[r2SCAN] amorphous In-Ga-Zn oxide (In:Ga:Zn = 3:1:2), O atom (bonded to 2 In and 1 Ga; 3.29 Å from the defect) at an O vacancy (charge +2; the missing O was bonded to 1 In, 1 Ga and 2 Zn; nearest metals Zn at 2.6 Å, Zn at 2.9 Å, Ga at 3.1 Å, In at 3.1 Å and In at 3.4 Å) (remark: not checked against measurements; a learned potential made the glass; includes a lasting rearrangement of the glass; without the cell's charged background, about 0.2 eV higher per unit of positive charge; with the core hole its sign may differ): initial-state chemical shift of the O 1s binding energy from its mean in the defect-free film = 0.23 eV, initial-state O 1s core-level binding energy shift relative to the same atom in the defect-free structure = -0.20 eV
[r2SCAN] InGaZnO₄ in the amorphous phase, O atom (bonded to 1 In and 2 Ga; 3.03 Å from the defect) at interstitial H (charge -1; as a hydroxyl; nearest metals Ga at 2.2 Å, Zn at 2.3 Å, Ga at 2.7 Å, Ga at 2.7 Å and In at 3.0 Å) (remark: not checked against measurements; a learned potential made the glass; metals trap two of the electrons, and in HSE06 such forms are almost never as stable as charge +1; without the cell's charged background, about 0.2 eV higher per unit of positive charge; with the core hole its sign may differ): initial-state chemical shift of the O 1s binding energy from its mean in the defect-free film = -0.22 eV, initial-state O 1s core-level binding energy shift relative to the same atom in the defect-free structure = 0.07 eV
[r2SCAN] amorphous mixed oxide of indium, gallium and zinc in the atomic proportions 2:1:1, O atom (bonded to 2 In, 1 Ga and 1 Zn; 3.96 Å from the defect) at interstitial H (charge -1; as H on metal; nearest metals Zn at 1.7 Å, Zn at 1.8 Å, In at 2.1 Å, In at 3.1 Å and In at 3.3 Å) (remark: not checked against measurements; a learned potential made the glass; usually not the lowest form at this charge; without the cell's charged background, about 0.2 eV higher per unit of positive charge; with the core hole its sign may differ): initial-state chemical shift of the O 1s binding energy from its mean in the defect-free film = 0.52 eV, initial-state O 1s core-level binding energy shift relative to the same atom in the defect-free structure = -0.02 eV
[r2SCAN] In-Zn-O in the amorphous phase (In:Zn at. ratio 1:1), O atom (bonded to 2 In and 2 Zn; 3.07 Å from the defect) at an O vacancy (charge 0; the missing O was bonded to 2 In and 1 Zn; nearest metals Zn at 1.7 Å, In at 1.7 Å, In at 2.1 Å, In at 3.2 Å and In at 3.4 Å) (remark: not checked against measurements; a learned potential made the glass; with the core hole its sign may differ): initial-state chemical shift of the O 1s binding energy from its mean in the defect-free film = 0.39 eV, initial-state O 1s core-level binding energy shift relative to the same atom in the defect-free structure = 0.16 eV
[r2SCAN] amorphous In-Ga-Zn oxide (In:Ga:Zn = 4:1:1), O atom (neighbours In at 2.17 Å (which has 6 O), In at 2.20 Å (6 O), In at 2.35 Å (6 O), In at 2.36 Å (5 O); 3.47 Å from the defect) at an O vacancy holding one H (charge -1; as H on metal; the missing O was bonded to 4 In; nearest metals In at 1.8 Å, In at 2.0 Å, In at 2.6 Å, In at 2.8 Å and In at 3.4 Å) (remark: not checked against measurements; a learned potential made the glass; it may ionize in a larger cell; metals trap two of the electrons, and in HSE06 such forms are almost never as stable as charge +1; without the cell's charged background, about 0.2 eV higher per unit of positive charge; with the core hole its sign may differ): initial-state chemical shift of the O 1s binding energy from its mean in the defect-free film = -0.05 eV, initial-state O 1s core-level binding energy shift relative to the same atom in the defect-free structure = 0.39 eV
[r2SCAN] Ga-Zn-O in the amorphous phase (Ga:Zn at. ratio 1:2), O atom (bonded to 1 Ga and 2 Zn; to 2 Ga and 2 Zn without the defect; 3.70 Å from the defect) at interstitial H (charge -1; as a hydroxyl; nearest metals Ga at 2.3 Å, Zn at 2.3 Å, Zn at 2.4 Å, Zn at 2.6 Å and Zn at 2.7 Å) (remark: not checked against measurements; a learned potential made the glass; metals trap two of the electrons, and in HSE06 such forms are almost never as stable as charge +1; includes a lasting rearrangement of the glass; without the cell's charged background, about 0.2 eV higher per unit of positive charge; with the core hole its sign may differ): initial-state chemical shift of the O 1s binding energy from its mean in the defect-free film = -0.29 eV, initial-state O 1s core-level binding energy shift relative to the same atom in the defect-free structure = -0.50 eV
[r2SCAN] amorphous In-Zn oxide (In:Zn = 5:1), O atom (bonded to 3 In and 1 Zn; 2.96 Å from the defect) at an O vacancy (charge 0; the missing O was bonded to 3 In; nearest metals In at 1.9 Å, In at 2.5 Å, In at 2.5 Å, In at 3.1 Å and In at 3.3 Å) (remark: not checked against measurements; a learned potential made the glass; it may ionize in a larger cell; with the core hole its sign may differ): initial-state chemical shift of the O 1s binding energy from its mean in the defect-free film = 0.11 eV, initial-state O 1s core-level binding energy shift relative to the same atom in the defect-free structure = 0.18 eV
[r2SCAN] amorphous mixed oxide of indium, gallium and zinc in the atomic proportions 4:2:3, O atom (bonded to 1 In, 1 Ga and 1 Zn; 3.32 Å from the defect) at an O vacancy holding one H (charge +1; as H on metal; the missing O was bonded to 1 In, 1 Ga and 1 Zn; nearest metals Ga at 1.8 Å, In at 2.1 Å, Zn at 2.4 Å, In at 3.2 Å and Zn at 3.3 Å) (remark: not checked against measurements; a learned potential made the glass; without the cell's charged background, about 0.2 eV higher per unit of positive charge; with the core hole its sign may differ): initial-state chemical shift of the O 1s binding energy from its mean in the defect-free film = 0.11 eV, initial-state O 1s core-level binding energy shift relative to the same atom in the defect-free structure = 0.33 eV
[r2SCAN] amorphous In-Ga-Zn oxide (In:Ga:Zn = 2:1:2), O atom (bonded to 2 Ga and 1 Zn; 2.59 Å from the defect) at interstitial H (charge -1; as H on metal; nearest metals Zn at 1.6 Å, In at 2.1 Å, Zn at 2.5 Å, Ga at 2.5 Å and Zn at 3.2 Å) (remark: not checked against measurements; a learned potential made the glass; usually not the lowest form at this charge; includes a lasting rearrangement of the glass; without the cell's charged background, about 0.2 eV higher per unit of positive charge; with the core hole its sign may differ): initial-state chemical shift of the O 1s binding energy from its mean in the defect-free film = 0.36 eV, initial-state O 1s core-level binding energy shift relative to the same atom in the defect-free structure = -0.05 eV
[r2SCAN] In₂O₃ in the amorphous phase, O atom (bonded to 3 In; 2.75 Å from the defect) at interstitial H (charge +1; as a hydroxyl; nearest metals In at 2.7 Å, In at 2.7 Å, In at 2.7 Å, In at 2.8 Å and In at 2.9 Å) (remark: not checked against measurements; a learned potential made the glass; without the cell's charged background, about 0.2 eV higher per unit of positive charge; with the core hole its sign may differ): initial-state chemical shift of the O 1s binding energy from its mean in the defect-free film = 0.03 eV, initial-state O 1s core-level binding energy shift relative to the same atom in the defect-free structure = 0.06 eV
[r2SCAN] amorphous mixed oxide of indium, gallium and zinc in the atomic proportions 1:2:1, O atom (bonded to 3 In and 1 Ga; 3.86 Å from the defect) at interstitial H (charge -1; as a hydroxyl; nearest metals Zn at 2.3 Å, Zn at 2.4 Å, Ga at 2.5 Å, In at 2.7 Å and In at 3.0 Å) (remark: not checked against measurements; a learned potential made the glass; metals trap two of the electrons, and in HSE06 such forms are almost never as stable as charge +1; without the cell's charged background, about 0.2 eV higher per unit of positive charge; with the core hole its sign may differ): initial-state chemical shift of the O 1s binding energy from its mean in the defect-free film = 0.55 eV, initial-state O 1s core-level binding energy shift relative to the same atom in the defect-free structure = -0.21 eV
[r2SCAN] amorphous In-Ga oxide (In:Ga = 1:1), O atom (bonded to 1 In and 2 Ga; 2.78 Å from the defect) at interstitial H (charge -1; as H on metal; nearest metals Ga at 1.6 Å, In at 1.9 Å, Ga at 2.7 Å, In at 2.9 Å and Ga at 3.0 Å) (remark: not checked against measurements; a learned potential made the glass; usually not the lowest form at this charge; without the cell's charged background, about 0.2 eV higher per unit of positive charge; with the core hole its sign may differ): initial-state chemical shift of the O 1s binding energy from its mean in the defect-free film = -0.29 eV, initial-state O 1s core-level binding energy shift relative to the same atom in the defect-free structure = -0.09 eV
[r2SCAN] amorphous mixed oxide of indium, gallium and zinc in the atomic proportions 1:1:4, O atom (bonded to 1 In, 1 Ga and 1 Zn; 2.75 Å from the defect) at an O vacancy (charge 0; the missing O was bonded to 2 Ga and 1 Zn; nearest metals Ga at 1.4 Å, Ga at 1.6 Å, Zn at 1.7 Å, Ga at 3.1 Å and Ga at 3.5 Å) (remark: not checked against measurements; a learned potential made the glass; with the core hole its sign may differ): initial-state chemical shift of the O 1s binding energy from its mean in the defect-free film = -0.18 eV, initial-state O 1s core-level binding energy shift relative to the same atom in the defect-free structure = -0.15 eV
[r2SCAN] amorphous In-Ga-Zn oxide (In:Ga:Zn = 2:2:1), O atom (bonded to 1 In and 2 Ga; 2.98 Å from the defect) at interstitial H (charge -1; as a hydroxyl; nearest metals Zn at 2.3 Å, Ga at 2.4 Å, Ga at 2.4 Å, In at 2.8 Å and In at 2.9 Å) (remark: not checked against measurements; a learned potential made the glass; it may ionize in a larger cell; metals trap two of the electrons, and in HSE06 such forms are almost never as stable as charge +1; without the cell's charged background, about 0.2 eV higher per unit of positive charge; with the core hole its sign may differ): initial-state chemical shift of the O 1s binding energy from its mean in the defect-free film = -0.02 eV, initial-state O 1s core-level binding energy shift relative to the same atom in the defect-free structure = 0.00 eV
[r2SCAN] amorphous mixed oxide of indium, gallium and zinc in the atomic proportions 1:1:2, O atom (bonded to 2 In and 2 Zn; 3.15 Å from the defect) at interstitial H (charge -1; as H on metal; nearest metals Zn at 1.6 Å, Zn at 1.9 Å, Zn at 2.6 Å, Ga at 2.8 Å and Zn at 3.2 Å) (remark: not checked against measurements; a learned potential made the glass; usually not the lowest form at this charge; without the cell's charged background, about 0.2 eV higher per unit of positive charge; with the core hole its sign may differ): initial-state chemical shift of the O 1s binding energy from its mean in the defect-free film = -0.01 eV, initial-state O 1s core-level binding energy shift relative to the same atom in the defect-free structure = -0.09 eV
[r2SCAN] amorphous In-Ga-Zn oxide (In:Ga:Zn = 2:1:3), O atom (bonded to 2 Ga and 1 Zn; 3.14 Å from the defect) at interstitial H (charge +1; as a hydroxyl; nearest metals Zn at 2.3 Å, In at 2.3 Å, Zn at 2.4 Å, Ga at 2.7 Å and Zn at 3.0 Å) (remark: not checked against measurements; a learned potential made the glass; without the cell's charged background, about 0.2 eV higher per unit of positive charge; with the core hole its sign may differ): initial-state chemical shift of the O 1s binding energy from its mean in the defect-free film = 0.52 eV, initial-state O 1s core-level binding energy shift relative to the same atom in the defect-free structure = 0.12 eV
[r2SCAN] In-Ga-O in the amorphous phase (In:Ga at. ratio 1:2), O atom (neighbours Ga at 1.84 Å (which has 4 O), Ga at 1.86 Å (5 O), In at 2.40 Å (6 O); 2.36 Å from the defect) at interstitial H (charge -1; as H on metal; nearest metals Ga at 1.5 Å, Ga at 2.2 Å, Ga at 2.8 Å, Ga at 3.1 Å and Ga at 3.7 Å) (remark: not checked against measurements; a learned potential made the glass; usually not the lowest form at this charge; includes a lasting rearrangement of the glass; without the cell's charged background, about 0.2 eV higher per unit of positive charge; with the core hole its sign may differ): initial-state chemical shift of the O 1s binding energy from its mean in the defect-free film = -0.47 eV, initial-state O 1s core-level binding energy shift relative to the same atom in the defect-free structure = -0.74 eV
[r2SCAN] amorphous mixed oxide of indium, gallium and zinc in the atomic proportions 1:3:6, O atom (bonded to 1 Ga and 3 Zn; 2.89 Å from the defect) at an O vacancy holding two H (charge +2; as one H on metal and a hydroxyl; the missing O was bonded to 1 In, 1 Ga and 1 Zn; nearest metals Ga at 2.1 Å, Zn at 2.5 Å, In at 2.7 Å, Zn at 3.3 Å and Ga at 3.5 Å) (remark: not checked against measurements; a learned potential made the glass; without the cell's charged background, about 0.2 eV higher per unit of positive charge; with the core hole its sign may differ): initial-state chemical shift of the O 1s binding energy from its mean in the defect-free film = 0.38 eV, initial-state O 1s core-level binding energy shift relative to the same atom in the defect-free structure = 0.02 eV
[r2SCAN] In-Ga-O in the amorphous phase (In:Ga at. ratio 3:1), O atom (bonded to 4 In; 2.63 Å from the defect) at an O vacancy (charge +2; the missing O was bonded to 2 In and 2 Ga; nearest metals In at 2.2 Å, Ga at 2.4 Å, In at 2.5 Å, Ga at 2.6 Å and Ga at 3.4 Å) (remark: not checked against measurements; a learned potential made the glass; includes a lasting rearrangement of the glass; without the cell's charged background, about 0.2 eV higher per unit of positive charge; with the core hole its sign may differ): initial-state chemical shift of the O 1s binding energy from its mean in the defect-free film = 0.16 eV, initial-state O 1s core-level binding energy shift relative to the same atom in the defect-free structure = -0.02 eV
[r2SCAN] In-Zn-O in the amorphous phase (In:Zn at. ratio 1:2), O atom (bonded to 2 In and 2 Zn; 3.87 Å from the defect) at interstitial H (charge -1; as a hydroxyl; nearest metals Zn at 2.3 Å, Zn at 2.4 Å, Zn at 2.5 Å, In at 2.8 Å and Zn at 3.0 Å) (remark: not checked against measurements; a learned potential made the glass; metals trap two of the electrons, and in HSE06 such forms are almost never as stable as charge +1; without the cell's charged background, about 0.2 eV higher per unit of positive charge; with the core hole its sign may differ): initial-state chemical shift of the O 1s binding energy from its mean in the defect-free film = 0.61 eV, initial-state O 1s core-level binding energy shift relative to the same atom in the defect-free structure = -0.15 eV
[r2SCAN] amorphous mixed oxide of indium, gallium and zinc in the atomic proportions 5:1:3, O atom (bonded to 3 In and 1 Zn; 3.84 Å from the defect) at interstitial H (charge -1; as a hydroxyl; nearest metals Zn at 2.6 Å, In at 2.8 Å, In at 2.9 Å, In at 3.1 Å and In at 3.1 Å) (remark: not checked against measurements; a learned potential made the glass; metals trap two of the electrons, and in HSE06 such forms are almost never as stable as charge +1; includes a lasting rearrangement of the glass; without the cell's charged background, about 0.2 eV higher per unit of positive charge; with the core hole its sign may differ): initial-state chemical shift of the O 1s binding energy from its mean in the defect-free film = 0.22 eV, initial-state O 1s core-level binding energy shift relative to the same atom in the defect-free structure = -0.20 eV
[r2SCAN] amorphous In-Ga-Zn oxide (In:Ga:Zn = 3:1:1), O atom (bonded to 2 In and 1 Ga; 3.48 Å from the defect) at an O vacancy (charge 0; the missing O was bonded to 2 In and 1 Zn; nearest metals In at 1.3 Å, In at 2.2 Å, Zn at 2.8 Å, Ga at 3.2 Å and In at 3.5 Å) (remark: not checked against measurements; a learned potential made the glass; includes a lasting rearrangement of the glass; with the core hole its sign may differ): initial-state chemical shift of the O 1s binding energy from its mean in the defect-free film = -0.18 eV, initial-state O 1s core-level binding energy shift relative to the same atom in the defect-free structure = -0.14 eV